First-principles data

MoRu (space group P-6m2), under biaxial strain of +1.6% in the (0001) plane / TPSS / N(E) within ~0.2 eV of E_F 0.995 states/eV per atom / Fermi velocity averaged over the Fermi surface 4.682 10⁵ m/s
hexagonal lanthanum oxide (space group P-3m1), under biaxial strain of +0.8% in the (0001) plane / r²SCAN / calculated bandgap energy 4.15 eV [experiment: unstrained La2O3 (P-3m1): band gap = 6.0 eV]
Fe6CoNi (space group Amm2) / PET-OMat-S (machine-learned potential) / average volume per atom 11.5 Å³/atom
Ti2TaNi2Al11 (space group P4mm), under biaxial strain of +1% in the (100) plane / EAM (force field) / average volume per atom 16.1 Å³/atom
YGa2AlO6 (space group R3) / GGA-PBEsol / density 5.587 g/cm3 / average nearest-neighbor distance 1.953 Å / unit cell dimension a 5.136 Å / unit-cell parameter c 13.71 Å / avg. NN distance at the Y site (6 neighbors) 2.265 Å
silicon carbide (space group P-6m2), +1% uniaxial deformation along [1-100] / GFN1-xTB (tight binding) (remark: doubtful) / hole eff. mass (directional harmonic avg.) 1.734 m_0 [experiment: unstrained SiC (α, hexagonal, P63mc): hole mass = 1 m_e]
RuSiS4 (space group Cmmm) / LAK (remark: doubtful: it includes the strain energy of another functional's geometry) / ΔH_f -0.29 eV atom⁻¹
BiTeF (space group P63mc) / PBEsol+D3(BJ) / calculated bandgap energy 0.72 eV
HfSi3O8 (space group Immm) / HSE06@PBE / calculated minimum direct band gap 5.648 eV
In4TeSe2S (space group P3m1) / PBE+D3(BJ) / density 5.406 g/cm3 / average nearest-neighbor distance 2.672 Å / unit cell dimension a 4.057 Å / unit-cell parameter c 16.74 Å / avg. NN distance at the In site (4 neighbors) 2.702 Å
chromium tantalate (space group Cmmm), under biaxial strain of -3% in the (001) plane / MACE-MPA-0 (machine-learned potential) / strain energy 25.32 meV atom⁻¹ / mean in-plane normal stress in the tension-positive convention -12.44 GPa
Hf2GeTiO8 (space group Pm) / GGA-PBEsol / density 7.680 g/cm3 / average nearest-neighbor distance 1.893 Å / unit cell dimension a 5.378 Å / unit-cell edge length b 3.542 Å / unit-cell parameter c 6.976 Å / cell angle beta (conventional cell) 99.82 degrees